{"formula": "a-In–Ga–Zn–O with cation ratio In:Ga:Zn = 1:4:1", "case": "Ga atom (bonded to 4 O; 3.59 Å from the defect) at an O vacancy holding two H (charge +2; as one H on metal and a hydroxyl; the missing O was bonded to 1 In, 1 Ga and 1 Zn; nearest metals Ga at 2.1 Å, Zn at 2.2 Å, In at 2.7 Å, Ga at 2.8 Å and Zn at 3.1 Å)", "xc": "LAK on r²SCAN geometries", "remark": "such values missed their lab check; a learned potential made the glass", "gallium-71 quadrupolar coupling C_Q [MHz]": 15.2}
{"formula": "polar orthorhombic (Pca21) HfO2 with Be on 3.12% of the cation sites and compensating vacancies on 1.56% of the O sites", "case": "(111) film at +2% biaxial strain, one quasi-random Hf31BeO63 cell, lowest unconstrained path found for polarization reversal in 32 formula units", "xc": "HSE06 on r²SCAN+rVV10 geometries", "calculated E_gap (at the transition state) [eV]": 5.96}
{"formula": "gaseous Cr(CO)5(NH3)", "case": "name: amminepentacarbonylchromium", "xc": "PBE0-D3(BJ)//ωB97X-D3(BJ)", "remark": "not checked against measurements; the double hybrid and the other functionals disagree", "VIE [eV]": 7.55, "adiabatic ionization potential [eV]": 7.27}
{"formula": "MoCp2Cl2 adsorbed on Mo(110) precovered with 14.3 Zn per nm²", "case": "1.75 nm² cell", "xc": "RPBE//rev-vdW-DF2", "remark": "the same calculation in rev-vdW-DF2 missed its lab check on clean surfaces; an adsorbed state may be short-lived; it may split as it lands; the clean surface was searched harder than the layer; it binds differently on the clean surface", "shift in adsorption energy vs. the clean surface (positive if weaker) [eV]": 0.91}
{"formula": "diffusion of the pair of substitutional As and a vacancy on Si sites along the (113) twin boundary in C54 TiSi2", "case": "lattice parameters labelled so that a < b < c", "xc": "PBEsol", "remark": "not checked against measurements", "migration activation energy E_a,m parallel to [1-10] [eV]": 1.38, "activation energy for in-plane migration normal to [1-10] [eV]": 1.82, "lowest activation energy for migration along the boundary minus that in the bulk [eV]": 0.60, "migration barrier in the easiest direction minus the bulk's, plus the segregation energy [eV]": -1.36}
{"formula": "amorphous In-Ga-O with In:Ga = 2:1", "case": "O atom (bonded to 3 In and 1 Ga at 2.06 to 2.34 Å), pristine, quenched model 5", "xc": "r²SCAN", "remark": "such values missed their lab check; a learned potential made the glass", "¹⁷O QCC (C_Q) [MHz]": 1.63, "η (EFG)": 0.55}
{"formula": "(101) face of alpha-cristobalite SiO2 carrying 4.9 hydroxyls per square nanometre as single silanols", "case": "C atom (in C6H13O3V; bonded to O and 2 C) of the adsorbed product of the step O-VO(OiPr)2* + H → O-VO(OiPr)(OCMe2)* + H2 (earlier: VO(OiPr)3 binds at O-H and loses OiPr as iPrOH), 0.61 nm⁻² coverage", "xc": "PBEsol ΔSCF on r²SCAN+rVV10 geometries", "remark": "not checked against measurements; the product may have lower forms; less sure, as electrons probably drifted into a level that the hole pulls down", "core-level C 1s binding-energy shift (relative to C bonded to H, O and 2 C in gaseous VO(OiPr)3) [eV]": 0.18}
{"formula": "slab model of the tetragonal Hf0.5Zr0.5O2 (101) surface (P42/nmc, free-standing, 6 cation layers)", "case": "indexing cell 3.6 × 3.6 × 5.2 Å, Hf–Zr alternating-plane order, bare faces, 1 Zn-for-Hf and 1 O vacancy per 45 Å² cell, dopants in the second cation layer from the surface", "xc": "one-shot HSE06 on r²SCAN+rVV10 orbitals and geometries", "remark": "the same calculation in r2SCAN+rVV10 missed its lab check; the doped film is only metastable; the doped film is only metastable with the dopants in the middle; includes a rearrangement of a face with the dopants in the middle", "segregation energy relative to the film centre, negative if favourable [eV per Zn]": -1.002}
{"formula": "aluminum nitride", "case": "Pt-for-Al substitution, charge +2, spin 1/2, about Cs symmetry, nucleus: Al with 4 N at 1.85 to 1.94 Å, 2.97 Å from the atom with the most spin, mean of 2 alike", "xc": "HSE06", "remark": "the isotropic part lacks core polarization", "²⁷Al isotropic hyperfine coupling constant [MHz]": -5.07, "b(²⁷Al) = (A_∥ − A_iso)/2 [MHz]": 0.41}
{"formula": "Sb at the coincidence interface of Cu(111) with Ti-terminated TiN(111)", "case": "most stable interstitial site, one solute atom per 0.66 nm², matched at 4:3 surface cells, rotated by 30°, TiN strained by -2.4% and -2.4%", "xc": "r²SCAN", "remark": "not checked against measurements; an idealized interface, with no sites tried inside the TiN", "E_seg vs. substitutional solute in bulk Cu (E_seg < 0: segregation favored) [eV]": 0.69}
{"formula": "alpha-Ti", "sg": "P63/mmc", "case": "Pd migration by the vacancy mechanism, path: the lowest for long-range travel within one plane, on Ti's site, paired with a vacancy of Ti", "xc": "RPBE", "migration barrier [eV]": 0.68}
{"formula": "rearranged bare monoclinic ZrO2(001) after adsorption of 2.8 HCl/nm²", "case": "1.07 nm² surface cell", "xc": "r²SCAN+rVV10", "remark": "a rebuilt layer, which a real surface needn't reach", "mean net atomic charge (Bader) of added H with 1 O neighbours [e]": 0.62, "mean H-O bond distance for added H coordinated to 1 O [Å]": 0.974}
{"formula": "O incorporated interstitially just under the mixed Al–Ru termination of RuAl(110)", "case": "areal oxygen concentration 1.3 nm⁻², lowest-energy configuration with the atom in the first 2.15 Å below the surface", "xc": "rev-vdW-DF2", "ν_min(O) (lowest of 3 modes, fixed host) [cm⁻¹]": 276, "O vibrational frequency (second highest of three modes, frozen lattice) [cm⁻¹]": 333, "highest of the three vibrational frequencies of O (host atoms fixed) [cm⁻¹]": 543}
{"formula": "a-In–Ga–Zn–O with cation ratio In:Ga:Zn = 5:1:6", "case": "Zn atom (bonded to 4 O; 2.89 Å from the defect) at an O vacancy with one H 2.5 Å away (charge -1; as H on metal; the missing O was bonded to 3 In; the metals nearest to the vacant site are In at 1.9 Å, In at 2.2 Å, In at 2.4 Å, In at 2.5 Å and Ga at 3.6 Å)", "xc": "HSE06 on r²SCAN geometries", "remark": "such values missed their lab check; a learned potential made the glass; it may ionize in a larger cell; metals trap two of the electrons, and in HSE06 such forms are almost never as stable as charge +1; includes a lasting rearrangement of the glass", "nuclear quadrupole coupling constant C_Q of ⁶⁷Zn [MHz]": -10.7}
{"formula": "cubic yttrium oxide", "sg": "Ia-3", "case": "defect pair of a Zr-for-Y substitution and a Ca-for-Y substitution, charge -1, spin 1/2, on the Y site with 6 O at a mean 2.28 Å and the Y site with 6 O at a mean 2.28 Å, about C1 symmetry, nucleus: Zr with 6 O at 2.14 to 2.29 Å, part of the defect and with the most spin", "xc": "HSE06", "remark": "not checked against measurements", "C_Q(⁹¹Zr) [MHz]": -24.7, "quadrupole asymmetry parameter": 0.70}
{"formula": "amorphous form of ZrF4", "case": "reaction Zr* + 4 F* + 2 Zn(C2H5)2(g) → Zr vacancy + ZrF2(C2H5)2(g) + 2 ZnF(C2H5)(g) at a top Zr atom (originally bonded to 6 F), 1.39 nm² surface cell", "xc": "rev-vdW-DF2//r²SCAN+rVV10", "remark": "r2SCAN+rVV10 missed its lab check on which materials etch; one site of one small amorphous model", "ΔE_rxn per atom removed (overall reaction) [eV]": 4.76}
{"formula": "wurtzite beryllium oxide", "sg": "P6_3mc", "case": "N interstitial defect, charge -1, defect conc. 1E20 cm-3, w/o free-carrier scattering", "xc": "PBEsol (partly with r²SCAN force constants) + T-matrix and Boltzmann transport", "remark": "the same calculation in r2SCAN missed its lab check on dopants that give free carriers; the defect's scattering is probably a little low", "in-plane (⊥ c) lattice thermal conductivity at 300 K [W/(m K)]": 165, "lattice thermal conductivity along the c axis at 300 K [W/(m K)]": 162}
{"formula": "dinickel silicide", "sg": "Pnma", "case": "Br interstitial defect, lowest-energy site, Br referenced to HBr with H2 as by-product", "xc": "RPBE on rescaled r²SCAN geometries", "remark": "not checked against measurements; the whole cell distorts with the interstitial, so it may depend much on the cell's size; the small cell strains the interstitial, raising its energy", "energy of solution ΔE_sol (ZPE not included) [eV]": 7.56, "solution energy including r2SCAN zero-point energy [eV]": 7.56}
{"formula": "amorphous In-Ga-Zn oxide (In:Ga:Zn = 2:3:1)", "case": "Ga atom (neighbours O at 1.82, 1.86, 1.88 and 1.91 Å; nearest metal Zn at 2.98 Å; 2.56 Å from the defect) at interstitial H (charge +1; as a hydroxyl; nearest metals Ga at 2.4 Å, Ga at 2.5 Å, Ga at 2.6 Å, In at 2.8 Å and Zn at 2.8 Å)", "xc": "r²SCAN", "remark": "such values missed their lab check; a learned potential made the glass", "gallium-71 quadrupolar coupling C_Q [MHz]": 34.9, "η (EFG)": 0.50}
{"formula": "a-HfO2 on a-InGa3Zn2O8", "case": "interstitial H (charge +1; 0.9 Å into the amorphous InGa3Zn2O8 from the interface; nearest its centre are H at 0.0 Å, O at 1.0 Å and O at 1.6 Å) in a stack", "xc": "PBEsol on HSE06 geometries", "remark": "atoms' shifts narrowly missed their lab check; one small model of the interface", "defect-induced O 1s BE shift in the initial-state approximation (one atom, 1.0 Å from the defect center) [eV]": 0.75, "defect-induced O 1s BE shift in the initial-state approximation (one atom, 1.6 Å from the defect center) [eV]": 0.34, "defect-induced In 3d BE shift in the initial-state approximation (one atom, 2.3 Å from the defect center) [eV]": 0.42, "defect-induced O 1s BE shift in the initial-state approximation (one atom, 2.4 Å from the defect center) [eV]": 0.14, "defect-induced Hf 4f BE shift in the initial-state approximation (one atom, 2.6 Å from the defect center) [eV]": 0.12, "defect-induced O 1s BE shift in the initial-state approximation (one atom, 2.6 Å from the defect center) [eV]": 0.08}
{"formula": "a shorted capacitor of tetragonal (P4mm) PbZr0.5Ti0.5O3 (001) between TiN(001) electrodes", "case": "17 cation planes thick, ending in PbO, ordered alloy, rock-salt TiN strained to fit the film, abrupt single-domain model", "xc": "PBEsol with a finer k-mesh on r²SCAN+rVV10 geometries", "remark": "the same calculation in r2SCAN+rVV10 missed its lab check; the electrode is strained by up to 5.5%; sensitive to spin; a band edge is near the Fermi level in r2SCAN+rVV10, so carriers may spill into the film; electrons in the film probably pin an interface's barrier; includes any change in the interface's bonding", "electron barrier with polarization pointing away from the electrode minus that with it pointing toward the electrode [eV]": -0.41}
{"formula": "hafnon (hafnium silicate)", "case": "Sc-for-Hf substitution, charge 0, spin 1/2, about C1 symmetry, nucleus: Si with 4 O at 1.59 to 1.67 Å, 1.67 Å from the atom with the most spin", "xc": "DD-PBE0 on HSE06 geometries", "remark": "a lower, rearranged state exists; the isotropic part lacks core polarization", "²⁹Si isotropic hyperfine coupling constant [MHz]": 25.1, "A_dip(²⁹Si) (A∥ = A_iso + 2A_dip) [MHz]": -0.76}
{"formula": "bare (111)-oriented nickel surface", "case": "ordered monolayer of the thiol C12H26S (R-SH → RS* + ½ H2, R = dodecyl), 1-molecule cell, 4.81 molecules/nm²", "xc": "optB88-vdW on rev-vdW-DF2 geometries", "remark": "this kind of calculation missed its lab check; such changes were mostly too negative; noisy by about 0.05 eV", "overlayer-induced change in work function ΔW [eV]": -1.54}
{"formula": "bilayer of PtSSe (Se-Pt-S from the bottom) on H-MoTe2 with its upper layer shifted 5/6 of the cell's long diagonal from AbA AbC stacking", "case": "sites lettered from the bottom, anions in capitals, strained to a common lattice, AbA BcA is at 1/3", "xc": "r²SCAN+rVV10", "remark": "not checked against measurements", "stacking energy referenced to AbA BcA [meV per unit cell]": 55.65, "distance from the top atomic plane of the lower layer to the bottom atomic plane of the upper layer [Å]": 3.767, "potential step (top vacuum minus bottom vacuum) [mV]": -798.9}
{"formula": "surface reaction CHC(C)O_ads → CCO_ads + CH_ads over Ir(100)", "xc": "harmonic transition-state theory on RPBE//rev-vdW-DF2", "lg(k_fwd/s⁻¹) at 200 °C": 5.8, "lg(k_fwd/s⁻¹) at 300 °C": 7.2, "lg(k_fwd/s⁻¹) at 400 °C": 8.2, "log10 of the reverse rate coefficient in s⁻¹ per surface site at 300 °C, for unit coverages of the reacting species": -3.1}
{"formula": "hydroxylated rutile SnO2(110) with 4.7 on-top OH and 4.7 bridging OH per square nanometre", "case": "reaction OH* + HCOOH → O2CH* + H2O (surface group's replacement), 1.29 nm² surface cell", "xc": "HSE06-D3(BJ)//r²SCAN+rVV10", "remark": "not checked against measurements; sensitive to the slab's thickness", "ΔE‡ (from the adsorbed state) [eV]": 1.17, "relative energy of the transition state (zero = separated reactants) [eV]": 0.38, "activation energy of the reverse reaction starting from the adsorbed products [eV]": 1.14}
{"formula": "a-In–Ga–Zn–O with cation ratio In:Ga:Zn = 4:2:3", "case": "Ga atom (with a share of the trapped electrons; neighbours O at 1.90, 1.94 and 1.99 Å; nearest metal Zn at 2.68 Å; 1.66 Å from the defect) at an O vacancy holding one H (charge -1; as H on metal; the missing O was bonded to 1 In, 1 Ga and 2 Zn; nearest metals Zn at 1.6 Å, Ga at 1.7 Å, Zn at 2.0 Å, In at 2.6 Å and Zn at 3.2 Å)", "xc": "HSE06 ΔSCF on r²SCAN geometries", "remark": "not checked against measurements; a learned potential made the glass; it may ionize in a larger cell; metals trap two of the electrons, and in HSE06 such forms are almost never as stable as charge +1; without the cell's charged background, about 0.2 eV higher per unit of positive charge", "ΔE_B(Ga 2p) with respect to the pristine-film Ga average [eV]": -0.57}
{"formula": "interstitial H in amorphous Ga-Sn oxide (Ga:Sn = 1:1)", "case": "mean over sites", "xc": "r²SCAN", "remark": "a learned potential made the glass; not checked against measurements; the RPA puts such levels lower in energy; some of its traps are shallow in r2SCAN, and may ionise in a larger cell", "(+/-) CTL below the CBM [eV]": -0.64, "(+1/-1) charge transition level below the conduction band minimum, after any downhill hop in each charge state [eV]": -0.62}
{"formula": "p(2×2)-O on Ru(0001) at a quarter monolayer in hcp hollows", "case": "band of the scissor of CH2 bonded to C and two Ru (mixed with the antisymmetric deformation of CH3 bonded to C; one mode per cell) at the reacting site after the step ZnEt2 → ZnEt* + Et*, cell area 1.0 nm²", "xc": "rev-vdW-DF2", "remark": "not checked against measurements; the product may have lower forms", "I_IR per cell (E ⊥ surface) [km/mol]": 2.0}
{"formula": "BAs (space group F-43m) doped with 5.7×10²⁰ cm⁻³ Be occupying 1.56% of the B sublattice", "case": "periodic dopants in the neutral charge state, lattice vectors of the r2SCAN-relaxed undoped host, spin-orbit effects omitted", "xc": "TASK on r²SCAN geometries", "remark": "the same calculation in HSE06 missed its lab check", "optical m* for p-type carriers [m_0]": 0.298, "bare free-carrier plasmon energy [eV]": 1.62}
{"formula": "ordered Hf0.5Zr0.5O2", "sg": "Pc", "case": "defect pair of a Ti-for-Hf substitution and a Sc-for-Hf substitution, polar orthorhombic phase, Hf and Zr in alternate (001) planes, charge 0, spin 1/2, about C1 symmetry, nucleus: Zr with 7 O at 2.02 to 2.29 Å, 2.28 Å from the atom with the most spin", "xc": "HSE06", "remark": "a lower, rearranged state exists", "net spin within the atom's Voronoi cell [electrons]": -0.008, "s-projected spin magnetization within the atom's PAW sphere [electrons]": -0.002, "d-orbital spin population in the atom's PAW sphere [electrons]": -0.006}
{"formula": "step Al(CH3)I2* → AlI2* + CH3* on the (001) surface of η2-CuAl (b < c < a) with Al/Cu termination", "xc": "RPBE//rev-vdW-DF2", "remark": "this method puts whole depositions too far uphill", "reaction energy E_rxn, non-interacting separate adsorbates [eV]": 0.21}